Simulation summary

## CdMgTe₂ in P3m1, (11-20) slab, d_slab = 4.6 Å
GLLB-SC results
theoretical energy band gap: 4.5 eV